Calculated properties

At the DFT-LDA level, HgCd3Te4 (Amm2, No. 38) (remark: doubtful: the gap is so narrow that the bands may be crossed or inverted) shows a computed lowest direct bandgap of 0.016 eV. As measured, Cd0.75Hg0.25Te (alloy, F-43m) has an optical gap of 1.03 eV (film, electrodeposited, annealed at 300 C, optical absorption).